At the r2SCAN meta-GGA level, Mn2CoAl (space group F-43m) (+3% shear strain between [110] and [001]) shows an avg. NN distance rNN of 2.513 Å, a shortest Co nearest-neighbour distance of 2.506 Å and a longest Co bond length in the first coordination shell of 2.611 Å.

According to DFT (PBEsol), AgTlSe2 (space group #166) ((11-20) plane strained biaxially by +2.4%, remaining dimensions unchanged) has an avg. NN distance rNN of 2.796 Å, a shortest Se nearest-neighbour distance of 2.729 Å and a longest Se bond length in the first coordination shell of 3.000 Å.

According to r2SCAN meta-GGA, Ca2CdNSb (space group P4/mmm) (on the lattice of Ca2ZnNSb) has an avg. NN distance rNN of 2.444 Å and a mean bond length between the Cd site and its 2 nearest neighbours of 2.011 Å.

According to DFT (PBEsol), LiLaTe2 (space group P3m1) (on the lattice of LiYTe2) has an avg. NN distance rNN of 2.760 Å and a mean bond length between the La site and its 6 nearest neighbours of 3.140 Å.

According to r2SCAN+D3(BJ), copper metasilicate (space group #51) (+3% [010] uniaxial strain, lateral dimensions fixed) (remark: not the ground state) has an avg. NN distance rNN of 1.692 Å, a shortest Si nearest-neighbour distance of 1.618 Å and a longest Si bond length in the first coordination shell of 1.678 Å.

According to r2SCAN meta-GGA, calcium fluoroberyllate (space group #88) (under +5.4% shear between [110] and [001]) has an avg. NN distance rNN of 1.689 Å, a shortest Ca nearest-neighbour distance of 2.316 Å and a longest Ca bond length in the first coordination shell of 2.464 Å.

According to r2SCAN meta-GGA, Lu2AgSn (space group #225) (using the Y2AgSn cell parameters) has an avg. NN distance rNN of 3.197 Å and a mean bond length between the Lu site and its 8 nearest neighbours of 3.197 Å.

At the DFT (PBEsol) level, TaRh2Ga (space group #123) (using the VRh2Ga cell parameters) shows an avg. NN distance rNN of 2.565 Å and a mean bond length between the Ta site and its 12 nearest neighbours of 2.736 Å.

According to r2SCAN meta-GGA, Rh2GaGe (space group #225) (using the Co2GaGe cell parameters) has an avg. NN distance rNN of 2.483 Å and a mean bond length between the Rh site and its 8 nearest neighbours of 2.483 Å.

At the r2SCAN meta-GGA level, Zn2InPN4 (space group I-4) (on the lattice of Zn2GaPN4) shows an avg. NN distance rNN of 1.773 Å and a mean bond length between the In site and its 4 nearest neighbours of 2.069 Å.

At the r2SCAN meta-GGA level, MgHf4InN2 (space group P-6m2) (on the lattice of MgTi4InN2) shows an avg. NN distance rNN of 2.349 Å and a mean bond length between the Hf site and its 3 nearest neighbours of 2.161 Å.

At the r2SCAN meta-GGA level, CrFe5Ir2N2 (space group I4/mmm) (remark: doubtful) shows an avg. NN distance rNN of 2.076 Å, a unit-cell edge length a of 5.445 Å, a cell length c of 7.659 Å, an avg. distance from Cr to its 2 NNs of 1.932 Å and an avg. distance from Fe to its 2 NNs of 1.920 Å.

According to r2SCAN meta-GGA, Ga2AlPSb2 (space group #156) ((10-10) plane strained biaxially by +2%, remaining dimensions unchanged) has an avg. NN distance rNN of 2.534 Å, a shortest Ga nearest-neighbour distance of 2.391 Å and a longest Ga bond length in the first coordination shell of 2.704 Å.

According to r2SCAN meta-GGA, tetragonal BaO2 (space group I4/mmm) (+2.4% shear strain between [001] and [110]) has an avg. NN distance rNN of 1.883 Å, a shortest O nearest-neighbour distance of 1.480 Å and a longest O bond length in the first coordination shell of 1.480 Å.

According to r2SCAN meta-GGA, Pb3Zn2S2Se3 (space group R3m) (on the lattice of Pb3Sn2S2Se3) has an avg. NN distance rNN of 2.728 Å and a mean bond length between the Zn site and its 6 nearest neighbours of 2.936 Å.

At the HSE06 hybrid DFT level, Cs2Sn2Cl5I (space group #38) ((001) plane strained biaxially by +2%, remaining dimensions unchanged) shows an avg. NN distance rNN of 2.928 Å, a shortest Cs nearest-neighbour distance of 3.605 Å and a longest Cs bond length in the first coordination shell of 3.987 Å.

According to r2SCAN meta-GGA, chalcopyrite ZnGeP2 (space group I-42d) (+1.12% shear strain between [100] and [001]) has an avg. NN distance rNN of 2.337 Å, a shortest Zn nearest-neighbour distance of 2.356 Å and a longest Zn bond length in the first coordination shell of 2.364 Å.

According to HSE06 hybrid DFT, Ni2BiPO7 (space group Cm) (on the lattice of Ni2VPO7) has an avg. NN distance rNN of 1.742 Å and a mean bond length between the Bi site and its 4 nearest neighbours of 1.952 Å.

According to DFT (PBEsol), YCu (space group P63/mmc) (on the lattice of YPt) has an avg. NN distance rNN of 2.830 Å and a mean bond length between the Cu site and its 8 nearest neighbours of 2.852 Å.

At the r2SCAN meta-GGA level, RbAlSi (space group P63/mmc) (on the lattice of KAlSi) shows an avg. NN distance rNN of 2.850 Å and a mean bond length between the Rb site and its 12 nearest neighbours of 3.669 Å.

At the r2SCAN meta-GGA level, PtPbF6 (space group #148) (using the PdPbF6 cell parameters) shows an avg. NN distance rNN of 2.009 Å and a mean bond length between the Pt site and its 6 nearest neighbours of 1.942 Å.

According to DFT (PBEsol), ScSnTe (space group #129) ((001) plane strained biaxially by +1%, remaining dimensions unchanged) has an avg. NN distance rNN of 2.977 Å, a shortest Te nearest-neighbour distance of 3.019 Å and a longest Te bond length in the first coordination shell of 3.068 Å.

At the r2SCAN meta-GGA level, Rb2K2Sr3CaBi4 (space group #42) (using the Rb2K2Sr3CaSb4 cell parameters) shows an avg. NN distance rNN of 3.371 Å and an avg. 1NN shell distance (Bi site) of 3.466 Å.

At the r2SCAN meta-GGA level, Nb2Mn3Sn (space group #166) (using the Nb2Mn3Ge cell parameters) shows an avg. NN distance rNN of 2.603 Å and a mean bond length between the Sn site and its 6 nearest neighbours of 2.468 Å.